DFT results

PET-MAD-S 1.6 (machine-learned potential) predicts that MgPb4Se5 (space group No. 71) has an E_f of -0.81 eV/atom.
DFT (LDA) gives RuPb2 (space group I4/mcm) (remark: doubtful: it includes the strain energy of another functional's geometry) an E_f of 0.25 eV/atom.
DFT-PBEsol gives HfV3C4 (space group No. 25) an E_f of 0.04 eV/atom.
optB88-vdW gives Sr2CN2F2 (space group P-3m1) an E_f of -2.57 eV/atom.
DFT-PBEsol predicts that ZnV2N4 (space group No. 227) has an E_f of -0.56 eV/atom.
WC gives LaHg3Al (space group No. 107) an E_f of -0.42 eV/atom.
OFR2 gives AgTe2 (space group No. 15) (remark: doubtful: it includes the strain energy of another functional's geometry) an E_f of -0.02 eV/atom.
DFT-PBEsol predicts that CuGaCl4 (space group No. 82) has an E_f of -0.95 eV/atom.